{"formula": "hexagonal close-packed Ti", "case": "point defect Ir_{Ti}, 1 of 36 replaced", "xc": "SevenNet-0 (machine-learned potential)", "substitutional energy [eV]": -2.43}
{"formula": "ordered RhIn0.2Al0.8", "sg": "#123", "case": "point defect Tl_{Al} (site 1 of 2), 1 of 16 replaced", "xc": "r2SCAN+SOC", "substitutional energy [eV]": 3.55}
{"formula": "B2BaFe2O7", "sg": "#155", "case": "point defect S_{O} (2-fold site), 1 of 28 replaced", "xc": "r²SCAN", "remark": "not the ground state", "substitutional energy [eV]": 1.88}
{"formula": "Au2Ag3", "sg": "I4/mmm", "case": "Pt substituting for Ag (next to 4 Ag and 8 Au), 1 in 15", "xc": "vdW-DF-cx", "remark": "doubtful: it includes the strain energy of another functional's geometry", "substitutional energy [eV]": 0.23}
{"formula": "Ge5Si", "sg": "R32", "case": "C substituting for Si, 1 in 8", "xc": "PET-MAD-S 1.6 (machine-learned potential)", "substitutional energy [eV]": 2.07}
{"formula": "Hf2S4Se2Ta", "sg": "#156", "case": "point defect Y_{Ta}, 1 of 4 replaced", "xc": "rVV10", "substitutional energy [eV]": -2.63}
{"formula": "2H-NbS2", "sg": "#194", "case": "vanadium incorporated on the niobium sublattice, 1 of 8 replaced", "xc": "GGA-PBEsol", "remark": "doubtful: it includes the strain energy of another functional's geometry", "substitutional energy [eV]": 0.69}
{"formula": "C14 TiZn2", "case": "point defect Ni_{Zn} (12-fold site), 1 of 24 replaced", "xc": "GGA-PBEsol", "substitutional energy [eV]": -0.28}